{"compound": "gas-phase dissociative ionization e⁻ + PdMe → Pd⁺ + CH3 + 2 e⁻", "method": "PBE0-D3(BJ)//ωB97X-D3(BJ)", "remark": "not checked against measurements", "0 K thermochemical limit for the reaction [eV]": 10.19}
{"compound": "gas-phase dissociative electron attachment e⁻ + SiEt(NMe2) → Si(NMe2) + C2H5⁻", "method": "CCSD(T)//ωB97X-D3(BJ)", "remark": "not checked against measurements", "0 K thermochemical limit for the reaction [eV]": 3.11}
{"compound": "gas-phase dissociative electron attachment e⁻ + GeMe(OMe) → GeMe⁻ + OCH3", "method": "CCSD(T)//ωB97X-D3(BJ)", "remark": "not checked against measurements", "0 K thermochemical limit for the reaction [eV]": 3.12}
{"compound": "gas-phase dissociative ionization e⁻ + GaMe(tBu) → Ga(tBu) + CH3⁺ + 2 e⁻", "method": "r2SCAN-D4//ωB97X-D3(BJ)", "remark": "not checked against measurements", "0 K thermochemical limit for the reaction [eV]": 11.66}
{"compound": "the gas-phase ion-pair formation e⁻ + RuBr(CO)4 → RuBr(CO)3⁻ + CO⁺ + e⁻", "method": "B2GP-PLYP-D3(BJ)//ωB97X-D3(BJ)", "remark": "not checked against measurements", "0 K thermochemical limit for the reaction [eV]": 12.00}
{"compound": "process HfF4(PH3)(g) + e⁻ → HfF3(PH3)(g) + F⁺(g) + 2e⁻", "method": "ωB97M-V//ωB97X-D3(BJ)", "remark": "not checked against measurements", "0 K thermochemical limit for the reaction [eV]": 24.43}
{"compound": "gas-phase dissociative ionization e⁻ + GeHEt3 → GeHEt2⁺ + C2H5 + 2 e⁻", "method": "PBE0-D3(BJ)//ωB97X-D3(BJ)", "remark": "not checked against measurements", "0 K thermochemical limit for the reaction [eV]": 9.64}
{"compound": "the gas-phase dissociative electron attachment e⁻ + MoOS → MoO⁻ + S", "method": "PBE0-D3(BJ)//ωB97X-D3(BJ)", "remark": "not checked against measurements; a ground state's spin is unsure", "0 K thermochemical limit for the reaction [eV]": 3.76}
{"compound": "gas-phase dissociative ionization e⁻ + GaH(OEt) → GaH + OEt⁺ (rearranged) + 2 e⁻", "method": "CCSD(T)//ωB97X-D3(BJ)", "remark": "not checked against measurements", "0 K thermochemical limit for the reaction [eV]": 8.67}
{"compound": "the gas-phase dissociative ionization e⁻ + AlMe2(iBu) → AlMe(iBu)⁺ + CH3 + 2 e⁻", "method": "PBE0-D3(BJ)//ωB97X-D3(BJ)", "remark": "not checked against measurements", "0 K thermochemical limit for the reaction [eV]": 9.18}
{"compound": "gas-phase dissociative ionization e⁻ + B(O)Me → BO⁺ + CH3 + 2 e⁻", "method": "r2SCAN-D4//ωB97X-D3(BJ)", "remark": "not checked against measurements", "0 K thermochemical limit for the reaction [eV]": 17.88}
{"compound": "gas-phase dissociative ionization e⁻ + Ti(iPr)Cl3 → TiCl3⁺ + iPr + 2 e⁻", "method": "PBE0-D3(BJ)//ωB97X-D3(BJ)", "remark": "not checked against measurements", "0 K thermochemical limit for the reaction [eV]": 10.90}
{"compound": "ion-pair production in the gas phase (e + TiF3Cl → TiF2Cl⁺ + F⁻ + e)", "method": "r2SCAN-D4//ωB97X-D3(BJ)", "remark": "not checked against measurements", "0 K thermochemical limit for the reaction [eV]": 11.55}
{"compound": "the gas-phase dissociative electron attachment e⁻ + CH2FCN → CH2F⁻ + CN", "system": "parent molecule: fluoroacetonitrile", "method": "ωB97M-V//ωB97X-D3(BJ)", "remark": "not checked against measurements", "0 K thermochemical limit for the reaction [eV]": 4.99}
{"compound": "gas-phase dissociative electron attachment e⁻ + SeCl(NHMe) → Se(NHMe) + Cl⁻", "method": "CCSD(T)//ωB97X-D3(BJ)", "remark": "not checked against measurements", "0 K thermochemical limit for the reaction [eV]": -0.97}
{"compound": "gas-phase dissociative electron attachment e⁻ + SeH(OtBu) → Se(OtBu) + H⁻", "method": "B2GP-PLYP-D3(BJ)//ωB97X-D3(BJ)", "remark": "not checked against measurements", "0 K thermochemical limit for the reaction [eV]": 2.31}
{"compound": "reaction Ru(CO)2(PF3)(g) + e⁻ → Ru(CO)(PF3)⁺(g) + CO(g) + 2e⁻", "method": "PBE0-D3(BJ)//ωB97X-D3(BJ)", "remark": "not checked against measurements", "0 K thermochemical limit for the reaction [eV]": 9.10}
{"compound": "process SnCl3Br(g) + e⁻ → SnCl3(g) + Br⁺(g) + 2e⁻", "method": "ωB97M-V//ωB97X-D3(BJ)", "remark": "not checked against measurements", "0 K thermochemical limit for the reaction [eV]": 14.66}
{"compound": "gas-phase dissociative electron attachment e⁻ + In(hfac) → In⁻ + hfac", "system": "hfac: hexafluoroacetylacetonato", "method": "ωB97M-V//ωB97X-D3(BJ)", "remark": "not checked against measurements; an atom's spin-orbit lowering may be too small", "0 K thermochemical limit for the reaction [eV]": 3.99}
{"compound": "gas-phase dissociative ionization e⁻ + AgCl(PMe3) → Ag(PMe3)⁺ + Cl + 2 e⁻", "method": "ωB97M-V//ωB97X-D3(BJ)", "remark": "not checked against measurements", "0 K thermochemical limit for the reaction [eV]": 9.61}
{"compound": "gas-phase dissociative electron attachment e⁻ + C5F12 → n-C3F7 + C2F5⁻", "system": "parent molecule: perfluoropentane", "method": "r2SCAN-D4//ωB97X-D3(BJ)", "remark": "not checked against measurements", "0 K thermochemical limit for the reaction [eV]": 1.68}
{"compound": "gas-phase dissociative electron attachment e⁻ + SiMe2(OtBu) → SiMe(OtBu) + CH3⁻", "method": "PBE0-D3(BJ)//ωB97X-D3(BJ)", "remark": "not checked against measurements", "0 K thermochemical limit for the reaction [eV]": 2.43}
{"compound": "gas-phase dissociative electron attachment e⁻ + RhCp(CO)(CNMe) → RhCp(CO)⁻ + CNMe", "system": "CNMe: methyl isocyanide", "method": "B2GP-PLYP-D3(BJ)//ωB97X-D3(BJ)", "remark": "not checked against measurements", "0 K thermochemical limit for the reaction [eV]": 0.94}
{"compound": "gas-phase fragmentation of SiCl3(NiPr2) into separated NiPr2⁺ (isomerized) and SiCl3⁻ ions by inelastic electron scattering", "method": "r2SCAN-D4//ωB97X-D3(BJ)", "remark": "not checked against measurements", "0 K thermochemical limit for the reaction [eV]": 6.27}